Simulation summary

derived from HSE06, and from the study of a defect (r²SCAN, against HSE06's band edges) gives iron at the aluminum position (FeAl) in CuZnAl₂GeSi₂BN₈ (Pc) a depth of the Fe acceptor level from the nearest band edge of 1.76 eV. derived from HSE06, and from the study of a defect (r²SCAN, against HSE06's band edges) predicts that Fe on Al's site in Sr2Al2S5 (P41212) has a depth of the Fe acceptor level from the nearest band edge of 2.02 eV. derived from HSE06, and from the study of a defect (r²SCAN, against HSE06's band edges) predicts that iron at the aluminum position (FeAl) in CuZnAl₂Si₃BN₈ (P4̄) has a depth of the Fe acceptor level from the nearest band edge of 1.52 eV.